Crystal  Case  Method  Remark  Transition-state destabilization relative to the clean surface, both energies referenced to the gas (positive = less stable) [eV]
reaction H2* → 2 H* on Ru(10-15) precovered with 1.8 chd per nm²  1.69 nm² cell, chd: 1,3-cyclohexadiene  r2SCAN+rVV10//rev-vdW-DF2  the same calculation in rev-vdW-DF2 missed its lab check on clean surfaces' barriers; the clean surface's cell may differ in width  -0.02
dissociation of adsorbed HCOOH to adsorbed HCOO and H on Rh(211) with 1.7 preadsorbed acetylacetonate ligands per nm²  1.78 nm² cell, acac: acetylacetonate  RPBE//rev-vdW-DF2  the clean surface's cell may differ in width  -0.08
MoH2Cp2* → MoH2(Cp)* + (Cp)* on Mo(110) precovered with 11.4 O per nm²  lateral cell area: 1.75 nm²  rev-vdW-DF2  this method missed its lab check on clean surfaces' barriers; the layer has a lower arrangement that the search missed; the barrier may be far too high, as the path may not begin at the reactant's lowest pose; the saddle has no imaginary mode on a rigid slab; the layer rearranges into a higher form than its reference, and a lower one may exist; the clean surface was searched harder than the layer  2.78